Calculated properties

With DFT (PBE), we obtain for TaRuIrCo (space group Pmmm) a heat of formation of -0.39 eV per atom.
With DFT (r2SCAN), we obtain for ordered PbS<sub>0.9</sub>Se<sub>0.1</sub> (space group C2/m) a heat of formation of -0.68 eV per atom.
With DFT-LDA, we obtain for ZnGa<sub>2</sub>GeO<sub>6</sub> (space group P-6m2) (remark: doubtful: it includes the strain energy of another functional's geometry) a heat of formation of -1.88 eV per atom.
With MACE-MPA-0 (machine-learned potential), we obtain for Mg2CuO3 (space group Immm) a heat of formation of -1.86 eV per atom.
With SevenNet-l3i5 (machine-learned potential), we obtain for Sc<sub>2</sub>GaAlO<sub>6</sub> (space group R3) a heat of formation of -2.93 eV per atom.
Calculations on Sr2Ga3Al5 (space group P2) with DFT (PBEsol) yield a heat of formation of -0.31 eV per atom.
Calculations on CrNbO<sub>4</sub> (chromium orthoniobate) (space group I-4m2) with DFT (PBEsol) (remark: doubtful: it includes the strain energy of another functional's geometry) yield a heat of formation of -2.38 eV per atom.
Calculations on LaFe<sub>4</sub>Ni<sub>5</sub>In<sub>2</sub> (space group P4/mbm) with DFT (PBE) yield a heat of formation of -0.09 eV per atom.